Calculated properties

monoclinic HfZr2O (C2/c) by Meep, on r²SCAN+rVV10 → image contrast of the mask's dense lines 94.0 %, two-pitch best-focus delta of the mask 8.2 nm
monoclinic In3Te2Se2 (C2/m) by Meep, on r²SCAN+rVV10 → image contrast of the mask's dense lines 93.8 %, two-pitch best-focus delta of the mask 10.9 nm
orthorhombic SrLa3Te4 (Cmmm) by Meep, on r²SCAN → image contrast of the mask's dense lines 95.4 %, two-pitch best-focus delta of the mask 6.8 nm
Bi5Se8 (F-43m) by Meep, on r²SCAN → image contrast of the mask's dense lines 93.4 %, two-pitch best-focus delta of the mask 15.1 nm
orthorhombic ScSi2 (Cmcm) by Meep, on r²SCAN → image contrast of the mask's dense lines 91.8 %, two-pitch best-focus delta of the mask 10.1 nm
tetragonal Fe8Si (I4/mmm) by Meep, on r²SCAN → image contrast of the mask's dense lines 95.6 %, two-pitch best-focus delta of the mask 8.3 nm
Ho2Cr2C3 (C2/m) by Meep, on r²SCAN → image contrast of the mask's dense lines 96.7 %, two-pitch best-focus delta of the mask 6.2 nm
MnCoSi4 (I4/m) by Meep, on r²SCAN → image contrast of the mask's dense lines 91.0 %, two-pitch best-focus delta of the mask 9.0 nm
YScAl (P63/mmc) by Meep, on r²SCAN → image contrast of the mask's dense lines 92.3 %, two-pitch best-focus delta of the mask 10.3 nm
hexagonal CrCo3 (P-6m2) by Meep, on r²SCAN → image contrast of the mask's dense lines 93.4 %, two-pitch best-focus delta of the mask 13.6 nm
tetragonal BaPd2As2 (I4/mmm) by Meep, on r²SCAN+rVV10 → image contrast of the mask's dense lines 97.3 %, two-pitch best-focus delta of the mask 6.3 nm
hexagonal PuIr3B2 (P6/mmm) by Meep, on r²SCAN → image contrast of the mask's dense lines 97.4 %, two-pitch best-focus delta of the mask 5.8 nm
orthorhombic Y4AsTe3 (Cmmm) by Meep, on r²SCAN+rVV10 → image contrast of the mask's dense lines 94.6 %, two-pitch best-focus delta of the mask 6.4 nm
hexagonal ThAl3 (P63/mmc) by Meep, on r²SCAN → image contrast of the mask's dense lines 91.0 %, two-pitch best-focus delta of the mask 12.6 nm
tetragonal MgTi4Co5 (P4/mmm) by Meep, on r²SCAN → image contrast of the mask's dense lines 92.9 %, two-pitch best-focus delta of the mask 13.2 nm
rhombohedral HfZrCO (R3m) by Meep, on r²SCAN → image contrast of the mask's dense lines 99.8 %, two-pitch best-focus delta of the mask 9.5 nm